DFT results

HSE06, on the structure from r²SCAN+rVV10, of the electrons alone, at long wavelengths gives Mg12Zn3TcTe16 (I-43m) a real part of the refractive index of 2.358 and a refractive index anisotropy (Δn) of 0.000.
r²SCAN, of the electrons alone, at long wavelengths gives tetragonal Mg31Zn8GeO40 (P4/m) a real part of the refractive index of 1.896 and a refractive index anisotropy (Δn) of 0.028.